Simulation summary

Mg2CdSe3 (P-3m1, No. 164) by DFT-r2SCAN -> net spin moment 0.00 μB per atom
GeC11F24 (P1, No. 1), NSP calculation by rev-vdW-DF2 -> V/N 13.9 Å^3/atom
LaZr3N5 (P2/m, No. 10) by DFT-HSE06 -> calculated smallest direct band-gap energy E_g,dir 0.37 eV, calculated E_g (with SOC) 0.36 eV
Hf2TaO5N (Pca21) by HSE06 (on a learned potential's structures, which DFT didn't relax again where its forces were small, with any size correction from that potential's own relaxations, and in HSE06's lattice) -> E_m (Cu_i, lowest-barrier path, HSE06) 0.31 eV
SnSi2N4 (R-3, No. 148), (11-20) slab by DFT-r2SCAN -> valence band maximum below the vacuum level 5.59 eV
Pt2PdSi (Cmcm, No. 63) by DFT-r2SCAN -> D_calc 14.20 g/cm^3, formation energy ΔE_cp relative to the most competing phases -3 meV/atom, atomisation energy per atom 5.64 eV/atom, density of states at the Fermi level 0.35 per eV per atom
AgMg23W7ReO48 (P1, No. 1) by r2SCANh -> V/N 10.2 Å^3/atom
Pd5AgAu3In (P4/nmm, No. 129) by DFT-r2SCAN -> V/N 16.3 Å^3/atom